Computed values

According to HSE, an In monovacancy in c-In2O3 (charge -2, spin 1/2, on the In site with 6 O at a mean 2.19 Å, about C1 symmetry, nucleus: In with 6 O at 2.11 to 2.24 Å, 2.23 Å from the atom with the most spin) (remark: this charge is never the stable one) has a NQCC of ¹¹⁵In of 162 MHz, a quadrupole asymmetry parameter of 0.50, a spin density integrated over the atom's Voronoi cell of -0.006 electrons, a net s-electron spin within the atom's projector augmented-wave sphere of -0.006 electrons, a p-projected spin magnetization within the atom's PAW sphere of -0.005 electrons and a d-orbital spin population in the atom's PAW sphere of 0.002 electrons. At the PBEsol on HSE06 geometries level, a N-on-O substitution neighboring a Zn monovacancy in GaInO4Zn in P2/m, No. 10 (Ga and Zn ordered in rows, charge -2, spin 1/2, on the O site with 2 Ga and 2 Zn at a mean 2.03 Å, about Cs symmetry, nucleus: In with 6 O at 2.14 to 2.23 Å, 3.1 Å from the atom with the most spin) shows a NQCC of ¹¹⁵In of 149 MHz and a spin density integrated over the atom's Voronoi cell of 0.000 electrons.